Simulation summary

Crystal & Space group & Method & Nearest-neighbour Pd–Sn distance [Å] & Nearest-neighbour Pd–Pt distance [Å] & Nearest-neighbour Sr–Pd distance [Å] \\
\hline
Sn3PtPd4Sr2 & No. 115 & DFT-r2SCAN & 2.62 & 2.72 & 3.33 \\